{"formula": "bulk wz-Al0.67Sc0.33N", "case": "ordered alloy with zigzag chains of the rarer cation, at +2% biaxial strain in its (0001) plane", "xc": "HSE06 on r2SCAN+rVV10 geometries", "remark": "not checked against measurements", "calculated bandgap energy [eV]": 3.60}
{"formula": "AlN, layered hexagonal, buckling suppressed by constraint, cation-site dopants Zn (8.33%) and Si (8.33%)", "case": "clamped to the wurtzite phase's (0001) plane at +3% biaxial strain, one quasi-random Al40Zn4Si4N48 cell", "xc": "HSE06 on r2SCAN+rVV10 geometries", "remark": "this method missed its lab check", "calculated bandgap energy (counting any defect levels) [eV]": 4.42}